Calculated properties

| compound | case | theory | remark | result |
|---|---|---|---|---|
| step Rh(acac)3* → Rh(CH<sub>3</sub>C(O)CHC(CH<sub>2</sub>)O)(acac)2* + H* on the (111) face of rhodium precovered by 3.2 C<sub>2</sub>H<sub>5</sub> adsorbates per nm² | 1.57 nm² cell, acac: acetylacetonate | optB88-vdW//rev-vdW-DF2 | the same calculation in rev-vdW-DF2 missed its lab check on clean surfaces' barriers | barrier height from the adsorbed reactant to the transition state 0.63 eV; transition-state energy relative to that on the clean surface, both referenced to the gas phase 0.78 eV |
| interstitial fluorine near the interface between amorphous HfO<sub>2</sub> and the underlying amorphous InGaZnO<sub>4</sub> | 5.0 Å into the amorphous InGaZnO4 from interface 2, bonded to 1 In + 1 Zn at charge -1 | HSE06 | one site in one model | net spin magnetic moment in charge state -1 0.00 Bohr magnetons; d<sub>min</sub> of the F atom (bond to Zn, q = -1) 1.981 Å; Q(F) from IAO analysis, charge state -1 -0.65 e |
| 4H-silicon carbide | W-for-C substitution, 4H phase, hexagonal carbon site, charge state 0, W displaced on relaxation as in a vacancy-interstitial pair | PBEsol (partly with r2SCAN force constants) + T-matrix | not checked against measurements; from a small supercell, whose images affect the defect strongly | lowest frequency of resonant phonon scattering, identified from phase shifts, sharp or broad 3.6 THz |
| V_O near the a-HfO<sub>2</sub>/1L-WS<sub>2</sub> interface | 4.3 Å from interface 2 in a-HfO<sub>2</sub>, coordinated by 4 Hf | HSE06+D3(BJ) | one site in one model | net spin magnetic moment in charge state 0 0.00 Bohr magnetons; minimum Hf–Hf distance across the vacancy (q = 0) 3.02 Å |